With PBEsol ΔSCF on r²SCAN+rVV10 geometries, we obtain for a surface Zr atom (bonded to 5 O, and to 2 F of the adsorbate; 0.8 Å below the adsorbate-free surface's top heavy atom) beside reacted ClF3 (split into ClF (on O and Zr) and 2 × F (on Zr)) on clean (1̄11) face of ZrO₂ in the monoclinic phase (adsorbed at an areal density of 0.75/nm²) (remark: its lab check passed, but had no case like this; other products may be lower; less sure for a transition metal in a compound) a XPS chemical shift of Zr 3d5/2 from the substrate component of 0.20 eV.